DFT results

CrTi2HfN4 (space group Pmmm)
functional: PBEsol
longest Ti bond length in the first coordination shell: 2.185 Å

Ag2Cu3InSn2 (space group No. 6), (100) in-plane biaxial strain of -2%
functional: PET-OMAD-S (machine-learned potential)
strain energy: 3.703 meV/atom
mean in-plane stress σ∥ (positive = tensile): -1.660 GPa

ZrGeO4 (space group P21/m), at 6 GPa
functional: r2SCAN
lattice constant a: 6.942 Å
lattice parameter b: 3.570 Å
lattice parameter c: 5.861 Å
density ρ: 5.783 g/cm3
mean NN distance: 1.855 Å
average of the 6 shortest interatomic distances from the Ge site: 2.004 Å

HfTiSi2N4O2 (space group P1)
functional: LDA+U
mh* (harmonic average over directions): 1.373 m_0

Ag3Zn (space group No. 221)
functional: LDA
theoretical band gap: 0.0 eV

CuPt-ordered GaAlAs2 (space group R3m)
functional: PBE
lattice constant a: 4.068 Å
lattice parameter c: 19.92 Å
density ρ: 4.303 g/cm3
mean NN distance: 2.487 Å
d_min(Ga–first shell): 2.496 Å
longest Ga bond length in the first coordination shell: 2.500 Å

tetradymite-type Sb2SeTe2 (space group No. 166), (0001) in-plane biaxial strain of +1.6%
functional: PBE+D3(BJ)
strain energy: 3.593 meV/atom
mean in-plane stress σ∥ (positive = tensile): 1.198 GPa

GaH2F (space group P4/mmm)
functional: r2SCAN
average DOS within approximately ±0.2 eV of the Fermi level: 0.052 states/eV per atom

GaB3P4 (space group Imm2), at 3 GPa
functional: r2SCAN+rVV10
volume per atom: 16 Å³ per atom

HfZrV2Si4 (space group No. 25)
functional: r2SCAN
lattice constant a: 3.550 Å
lattice parameter b: 7.322 Å
lattice parameter c: 4.810 Å
density ρ: 6.428 g/cm3
mean NN distance: 2.531 Å

FeCo2Cu (space group P4/mmm)
functional: LDA
average DOS within approximately ±0.2 eV of the Fermi level: 0.864 states/eV per atom
average Fermi velocity: 2.923 10⁵ m/s
spin polarisation near the Fermi level: -30.73 %
largest local magnetic moment (spin contribution): 2.456 Bohr magnetons

HfW2N3 (space group No. 164), at a pressure of 16 GPa
functional: PBE
average DOS within approximately ±0.2 eV of the Fermi level: 0.395 states/eV per atom

BiSbTe3, free-standing 2D crystal, biaxial in-plane strain ε = +0.5%
functional: PBEsol
electron effective mass: 0.09 m_0

FeAu7 (space group No. 139)
functional: PBEsol
net spin moment: 0.0 μB per atom

ordered Si2.5Ge0.5N4 (space group No. 6), [100] axis strained uniaxially by +1.5%
functional: PBEsol
mh* (harmonic average over directions): 1.082 m_0
strain energy: 2.059 meV/atom
uniaxial normal stress (compression negative): 4.230 GPa

ordered Sn0.125Si0.875C (space group No. 6), +4.5% [010]/[100] shear strain
functional: GLLB-SC
electron effective mass: 0.37 m_0